Calculated properties

With r2SCAN, we obtain for an O$_{2}$ molecule at an interstitial site in amorphous InGaZnO with an In:Ga:Zn ratio of 3:1:1 (site beside a cavity, triplet O$_{2}$ when q = 0, no metal–O bond at either end, n-type limit with E$_{F}$ at the CBM, vs. O$_{2}$ gas) (remark: a learned potential made the glass; not checked against measurements, and a related check on crystals missed; without dispersion; one site in one model) a defect formation energy, q = 0 of 0.51 eV, a defect formation energy, q = -1 of 0.72 eV and a defect formation energy, q = -2 of 0.67 eV.
With r2SCAN, we obtain for missing O atom near the interface of a SiO$_{2}$ film on Si(111) (2.2 Å into a-SiO$_{2}$ from interface 2, 2 Si neighbors, E$_{F}$ = E$_{VBM}$(Si), O$_{2}$ molecule reference) (remark: one site in one model; not checked against measurements) a formation energy (q = 0) of 5.38 eV.
Calculations on Si-terminated hexagonal MoSi$_{2}$(10-11) with adsorbed CH$_{3}$CH$_{2}$CHC with r2SCAN+rVV10//rev-vdW-DF2 (remark: the same calculation in rev-vdW-DF2 missed its lab check) yield a ΔE$_{form}$ (ref. CH$_{4}$(g) and H$_{2}$(g)) of 3.40 eV.
Calculations on CH$_{3}$CH$_{2}$CH$_{2}$CH$_{2}$ on Pt(111) with rev-vdW-DF2 (remark: this method missed its lab check) yield a ΔE$_{form}$ (ref. CH$_{4}$(g) and H$_{2}$(g)) of 1.75 eV.
With DD-PBE0, we obtain for one N atom replacing one O atom in amorphous In-Ga-Zn oxide (In:Ga:Zn atomic ratio 1:4:1) (O site, d(Ga–O) = 1.80, 1.81, 2.03 Å in the defect-free cell, E$_{F}$ = E$_{CBM}$, chemical potentials from ½N$_{2}$ and ½O$_{2}$) (remark: a learned potential made the glass; not checked against measurements, and a related check on crystals missed; one site in one model) a defect formation energy, q = -1 of 3.69 eV.
Calculations on atomic C adsorbed on Ni/Si-terminated NiSi(010) (axes b < a < c) with r2SCAN+rVV10//rev-vdW-DF2 (remark: the same calculation in rev-vdW-DF2 missed its lab check) yield a ΔE$_{form}$ (ref. CH$_{4}$(g) and H$_{2}$(g)) of 1.84 eV.
Calculations on Hf(cyclo[C(CH2)CHCHCHCH]) adsorbed on Si-terminated HfSi(210) (axes b < c < a) with rev-vdW-DF2 (remark: this method missed its lab check) yield a formation energy w.r.t. Hf(s) + CH$_{4}$(g) + H$_{2}$(g) of 5.10 eV.
Calculations on AlH2(N(CH3)3) adsorbed on Ni(111) with r2SCAN+rVV10//rev-vdW-DF2 (remark: the same calculation in rev-vdW-DF2 missed its lab check) yield a ΔE$_{form}$ (ref. Al(s), CH$_{4}$(g), NH$_{3}$(g), H$_{2}$(g)) of 0.11 eV.
With r2SCAN, we obtain for O vacancy close to the GaN(0001)/Al$_{2}$O$_{3}$ interface (0.8 Å into the amorphous Al2O3 from interface 1, the Ga face, (0001), of GaN against Al2O3, at a site bonded to 2 Al + 1 Ga, Fermi level at the VBM of GaN, against O2 molecules) (remark: one site in one model; a lower structure may be missing; not checked against measurements) a formation energy (q = +2) of 2.45 eV.
Calculations on a near-interface Si vacancy in a pseudomorphic Si$_{0.5}$Ge$_{0.5}$/Si(001) heterostructure (3.5 Å into the Si0.5Ge0.5 from interface 1, at a site bonded to 2 Ge + 2 Si, Fermi level at the VBM of Si0.5Ge0.5, against Si) with HISS (remark: one site in one model; not checked against measurements) yield a formation energy (q = 0) of 3.86 eV, a formation energy (q = -1) of 4.37 eV and a formation energy (q = -2) of 5.16 eV.
Calculations on NH2 adsorbed on Rh(111) precovered with 4.0 C per nm² (1.01 nm² cell) with rev-vdW-DF2 (remark: this method missed its lab check on clean surfaces) yield a ΔE$_{form}$ (ref. NH$_{3}$(g) and H$_{2}$(g)) of -0.30 eV and a change in adsorption energy relative to the clean surface (positive = weaker binding) of 0.18 eV.
Calculations on AlH adsorbed on an aluminum-terminated γ-TiAl(110) slab with RPBE//rev-vdW-DF2 (remark: the same calculation in rev-vdW-DF2 missed its lab check) yield a ΔE$_{form}$ with Al(s) and H$_{2}$(g) as reference states of -0.36 eV.